Simulation summary

Q: What does optB88-vdW give for TiHfCN [R-3m, rhombohedral]?
A: The mean density of states in a window of roughly ±0.4 eV centred on EF is 0.309 states/eV per atom.

Task: estimate the DFT (PBEsol) result for the V_Ir⁰ defect (next to 9 Ir and 3 Ru) in RuIr6 [C2/m, monoclinic] (calculated in a cell of 28 atoms).
Answer: mean density of states in a window of roughly ±0.4 eV centred on EF 0.957 states/eV per atom

Task: estimate the DFT-LDA result for the Al_Si defect (next to 5 Si and 5 W) in ordered WGe0.5Si1.5 [Aem2, orthorhombic] (5.56% Al doping).
Answer: mean density of states in a window of roughly ±0.4 eV centred on EF 0.175 states/eV per atom

Q: What does PBE+D3(BJ) give for Bi substituting for Te (site 2 of 4) in TiPtSe2Te2 [P3m1] (8.33% Bi)?
A: The mean density of states in a window of roughly ±0.4 eV centred on EF is 0.421 states/eV per atom.

Task: estimate the DFT (PBE) result for the Ag_Sb⁰ defect (site 2 of 3) in La2AgCuSb4 [P-4m2, tetragonal] (calculated in a cell of 32 atoms).
Answer: mean density of states in a window of roughly ±0.4 eV centred on EF 0.271 states/eV per atom

Q: What does DFT (PBEsol) give for the Cd_Cu defect (site 1 of 2) in Cu3PTe4 [I-42m, tetragonal] (1 of 12 replaced)?
A: The mean density of states in a window of roughly ±0.4 eV centred on EF is 0.306 states/eV per atom.

Q: What does DFT (PBEsol) give for LaCu4Ni [Cmmm, orthorhombic]?
A: The mean density of states in a window of roughly ±0.4 eV centred on EF is 0.532 states/eV per atom and the ΔH_mix relative to LaNi5 (P6/mmm) and LaCu5 (P6/mmm) is -19.19 meV per atom.

Q: What does DFT (r2SCAN) give for Si2GeC [P63mc]?
A: The mean density of states in a window of roughly ±0.4 eV centred on EF is 0.138 states/eV per atom.

Task: estimate the DFT (r2SCAN) result for the Pb_As defect (site 2 of 2) in TiP-type ZrAs (1 of 16 replaced).
Answer: mean density of states in a window of roughly ±0.4 eV centred on EF 0.355 states/eV per atom

Q: What does DFT (PBEsol) give for a neutral B interstitial in Ni6TlAlN2 [P4/mmm] (40-atom cell)?
A: The mean density of states in a window of roughly ±0.4 eV centred on EF is 0.482 states/eV per atom.

Q: What does DFT (PBE) give for Pd6Si2Ge [P3, trigonal]?
A: The mean density of states in a window of roughly ±0.4 eV centred on EF is 0.211 states/eV per atom.

Q: What does AM05 give for ordered TiSi0.75Ge0.25 [P2/m, monoclinic]?
A: The mean density of states in a window of roughly ±0.4 eV centred on EF is 0.577 states/eV per atom.

Q: What does r²SCAN+D3(BJ) give for ZrCl3 [P63/mcm]?
A: The mean density of states in a window of roughly ±0.4 eV centred on EF is 0.258 states/eV per atom.

Q: What does DFT (PBEsol) give for the Zr_Ta defect in TiTaC2 [R-3m, rhombohedral] (1 of 8 replaced)?
A: The mean density of states in a window of roughly ±0.4 eV centred on EF is 0.274 states/eV per atom.

Task: estimate the DFT (PBEsol) result for the V_Si⁰ defect (next to 1 C) in Ge3Si2C [Cm, monoclinic] (calculated in a cell of 36 atoms).
Answer: mean density of states in a window of roughly ±0.4 eV centred on EF 0.199 states/eV per atom

Q: What does DFT (r2SCAN) give for Li2AgP [P63/mmc]?
A: The mean density of states in a window of roughly ±0.4 eV centred on EF is 0.053 states/eV per atom.